DFT results

Task: estimate the HSE06 result for In4AlGaP2As4 [Cm] (remark: doubtful: it includes the strain energy of another functional's geometry).
Answer: energy of mixing ΔE_mix (reference states: In2AlPAs2 and In2GaPAs2, both in space group P3m1) 0.446 meV atom⁻¹